Computed values

filled skutterudite Fe₄P₁₂Th, neutral V_P, 34-atom cell, from the pure elements by DFT-HSE06 (remark: doubtful: it includes the strain energy of another functional's geometry) → ΔEf 3.89 eV